DFT results

With the learned potential PET-MAD, at its own relaxed structure and not DFT's, we obtain for ZrCS (C2/m) a volume V after geometry optimisation with a machine-learned force field of 18.05 A^3/atom, a MLFF-predicted E_form after MLFF relaxation of -1.025 eV atom⁻¹ and a formation energy with respect to competing phases, with relaxations and energies from the same ML interatomic potential of 270 meV/atom.